Calculated properties

r2SCAN meta-GGA predicts that CuCrHfS4 (space group Cm) has an average frequency weighted by the Cu partial VDOS of 120 1/cm, an average frequency weighted by the Cr partial VDOS of 215 1/cm, an average frequency weighted by the Hf partial VDOS of 107 1/cm and an average frequency weighted by the S partial VDOS of 266 1/cm.
r²SCAN+U predicts that Cs3Fe2F9 (space group P63/mmc) has an average frequency weighted by the Cs partial VDOS of 63 1/cm, an average frequency weighted by the Fe partial VDOS of 272 1/cm and an average frequency weighted by the F partial VDOS of 264 1/cm.
r2SCAN meta-GGA gives SrLu2O4 (strontium lutetium oxide) (space group #62) an average frequency weighted by the Sr partial VDOS of 147 1/cm, an average frequency weighted by the Lu partial VDOS of 139 1/cm and an average frequency weighted by the O partial VDOS of 391 1/cm.
r²SCAN+rVV10 gives ZrGeSe3S (space group Cmc21) an average frequency weighted by the Zr partial VDOS of 189 1/cm, an average frequency weighted by the Ge partial VDOS of 176 1/cm, an average frequency weighted by the Se partial VDOS of 150 1/cm and an average frequency weighted by the S partial VDOS of 246 1/cm.
r²SCAN+U predicts that Ge1 Mn1 O6 Te1 (space group #149) has an average frequency weighted by the Mn partial VDOS of 165 1/cm, an average frequency weighted by the Ge partial VDOS of 282 1/cm, an average frequency weighted by the Te partial VDOS of 261 1/cm and an average frequency weighted by the O partial VDOS of 491 1/cm.
r2SCAN meta-GGA predicts that Ti6Ga2O (space group Fm-3m) has an average frequency weighted by the Ti partial VDOS of 228 1/cm, an average frequency weighted by the Ga partial VDOS of 167 1/cm and an average frequency weighted by the O partial VDOS of 446 1/cm.
r²SCAN+U predicts that Bi1 Fe2 O6 Sc1 (space group #146) has an average frequency weighted by the Bi partial VDOS of 100 1/cm, an average frequency weighted by the Fe partial VDOS of 245 1/cm, an average frequency weighted by the Sc partial VDOS of 262 1/cm and an average frequency weighted by the O partial VDOS of 395 1/cm.
r2SCAN meta-GGA gives Li2SeO4·H2O (space group P21) an average frequency weighted by the Li partial VDOS of 418 1/cm, an average frequency weighted by the H partial VDOS of 1684 1/cm, an average frequency weighted by the Se partial VDOS of 334 1/cm and an average frequency weighted by the O partial VDOS of 433 1/cm.
r2SCAN meta-GGA predicts that Ir1 La1 O6 Sr2 (space group #148) has a phonon band center of 275 1/cm, a Debye temperature from the first moment of the phonon density of states of 527 K, a largest gap in the vibrational density of states (VDOS) of 83 1/cm, a zero-point energy of 51.1 meV per atom and a c_v at 298 K of 0.348 J/g·K.
r2SCAN meta-GGA gives Ag2 O7 P2 Pd1 (space group #15) an average frequency weighted by the Ag partial VDOS of 87 1/cm, an average frequency weighted by the Pd partial VDOS of 186 1/cm, an average frequency weighted by the P partial VDOS of 621 1/cm and an average frequency weighted by the O partial VDOS of 509 1/cm.
r2SCAN meta-GGA predicts that PbRe2O8 (lead perrhenate) (space group #157) has an average frequency weighted by the Pb partial VDOS of 65 1/cm, an average frequency weighted by the Re partial VDOS of 192 1/cm and an average frequency weighted by the O partial VDOS of 451 1/cm.
r2SCAN meta-GGA predicts that BaGd2ZnO5 (space group Pnma) has an average frequency weighted by the Ba partial VDOS of 93 1/cm, an average frequency weighted by the Gd partial VDOS of 145 1/cm, an average frequency weighted by the Zn partial VDOS of 193 1/cm and an average frequency weighted by the O partial VDOS of 359 1/cm.
r2SCAN meta-GGA predicts that Ba1 O12 Ru6 (space group #85) has an average frequency weighted by the Ba partial VDOS of 77 1/cm, an average frequency weighted by the Ru partial VDOS of 240 1/cm and an average frequency weighted by the O partial VDOS of 469 1/cm.
r2SCAN meta-GGA predicts that rhombohedral B13C2 has an average frequency weighted by the B partial VDOS of 677 1/cm and an average frequency weighted by the C partial VDOS of 807 1/cm.
r2SCAN meta-GGA gives Cu1 K1 Np1 S3 (space group #63) an average frequency weighted by the K partial VDOS of 101 1/cm, an average frequency weighted by the Cu partial VDOS of 130 1/cm, an average frequency weighted by the Np partial VDOS of 105 1/cm and an average frequency weighted by the S partial VDOS of 233 1/cm.
r2SCAN meta-GGA predicts that Ge2 Hf1 O8 Zr1 (space group #119) has an average frequency weighted by the Hf partial VDOS of 160 1/cm, an average frequency weighted by the Zr partial VDOS of 232 1/cm, an average frequency weighted by the Ge partial VDOS of 314 1/cm and an average frequency weighted by the O partial VDOS of 476 1/cm.